Computed values

Cd7SSe4Te2 (R-3m) was studied in DFT (r2SCAN), where its density equals 6.855 g/cm³, its mean distance to the nearest neighbour equals 2.858 Å, its lattice constant a equals 4.069 Å, its lattice constant c equals 70.46 Å and its mean distance from the Cd site to its 6 nearest neighbours equals 2.889 Å. Within GFN1-xTB (tight binding), 15R-SiC (R3m) (+0.8% uniaxial strain along [1-100]) is found to have a calculated smallest direct gap of 3.096 eV. As measured, unstrained SiC (cubic, F-43m) has a smallest direct gap of 6.0 eV (300 K). LaCoGeN (P4/nmm) was studied in MACE-MPA-0 (machine-learned potential), where its formation energy equals -0.8 eV per atom. Within DFT (PBEsol), Nb3Al (P4/mmm) is found to have an elastic constant C33 of 255.9 GPa, an elastic constant C44 of 61.04 GPa, a Poisson's ratio (Hill average) of 0.331, a longitudinal speed of sound in a polycrystal of 5.832 km/s, a transverse speed of sound in a polycrystal of 2.933 km/s and an elastic Debye temperature of 380.6 K. Measurements on Nb3Al (A15, Pm-3n) find a Debye temperature of 283 K. Measurements on Nb3Al (phase not stated) find a longitudinal speed of sound of 5.64 km/s (polycrystal, 4.2 K). AgLa2O3H (Immm) was studied in hybrid DFT (HSE06) (remark: doubtful: it includes the strain energy of another functional's geometry), where its formation energy equals -2.0 eV per atom. ordered YSc0.5Al0.5N2 (I-4m2) was studied in PET-MAD-S 1.6 (machine-learned potential), where its volume equals 12 Å³ per atom. Within DFT (r2SCAN), SnCa2N2 (C2/m) is found to have a density of states within about 0.2 eV of the Fermi level of 0.127 states/eV per atom, a shear modulus (Hill average) of 54.22 GPa, a Young's modulus (Hill average) of 132.9 GPa, a Poisson's ratio (Hill average) of 0.226, a longitudinal speed of sound in a polycrystal of 5.827 km/s and a transverse speed of sound in a polycrystal of 3.468 km/s. CrRbSe2O8 (P-3) was studied in DFT (PBEsol), where its formation energy equals -1.2 eV per atom. Hg3BeS2Se2 (R3m) was studied in PET-OMAD-S (machine-learned potential), where its elastic constant C44 equals 15.57 GPa, its Poisson's ratio (Hill average) equals 0.391, its longitudinal speed of sound in a polycrystal equals 3.205 km/s, its transverse speed of sound in a polycrystal equals 1.357 km/s and its elastic Debye temperature equals 158.6 K. Within rVV10, C8H6Se2 (P2_1/c) (3 GPa) is found to have a hole mass (harmonic mean over directions) of 1.646 m_e. Ru5MnSi4 (P4/mmm) was studied in DFT (r2SCAN) (remark: not the ground state), where its elastic Debye temperature equals 489.2 K. Within DFT (PBEsol), Mn3C4 (Immm) (on the lattice of Mn3B4) is found to have a density of states within about 0.2 eV of the Fermi level of 0.689 states/eV per atom, a spin polarisation near the Fermi level of 10.01 % and a largest spin moment on one atom of 2.058 μB. Sn2NiPdLa2 (P-6m2) was studied in hybrid DFT (HSE06), where its bulk modulus equals 72 GPa. Within rVV10, C14H4S12 (P-1) (under biaxial strain of -1.2% in the (010) plane) (remark: doubtful) is found to have an electron effective mass of 2.36 electron masses. Within PET-OMat-S (machine-learned potential), Ga4Pt2Zn3 (C2/m) (remark: without LO-TO splitting) is found to have a highest zone-center phonon of 218 cm⁻¹. Within DFT (r2SCAN), Ni (R-3m) is found to have a magnetic moment of 0.7 μB per atom. Experimentally, Ni (Fm-3m) has a saturation moment per atom of 0.6 μB (bulk value). Within DFT (PBEsol), Mo3V3Si2 (R32) (sheared by +5.4% between the [1-100] and [0001] axes) is found to have a density of states within about 0.2 eV of the Fermi level of 0.401 states/eV per atom, an energy relative to the unstrained cell of 17.66 meV/atom and a shear stress of 7.883 GPa. Within HLE17, dry ice (CO2) (2 GPa) (remark: doubtful) is found to have a hole mass (harmonic mean over directions) of 4.955 m_e. Within SG4, VAuO2 (R-3m) (15 GPa) is found to have a volume of 11 Å³ per atom. Within r²SCAN+rVV10, Ti4IrNi3 (R-3m) (+0.8% biaxial strain in the (0001) plane) is found to have a density of states within about 0.2 eV of the Fermi level of 1.163 states/eV per atom, an energy relative to the unstrained cell of 1.348 meV/atom and a mean in-plane stress, positive in tension of 2.014 GPa. Within DFT (r2SCAN), Hg4Y2Ba (Immm) is found to have a formation energy of -0.6 eV per atom. Within DFT (r2SCAN), V2WC (Cmcm) (at the lattice parameters of NbV2C) is found to have a density of states within about 0.2 eV of the Fermi level of 0.464 states/eV per atom. ordered WSe1.6Te0.4 (P3m1) was studied in r²SCAN+rVV10, where its volume equals 22 Å³ per atom. CdAs2 (I4_122) (under biaxial strain of +2% in the (110) plane) was studied in r²SCAN+D3(BJ), where its median energy of the optical transitions equals 3.247 eV.